YbHg₃ (No. 194) by r²SCAN -> average on-site force constant of Yb 53 N/m, average on-site force constant of Hg 41 N/m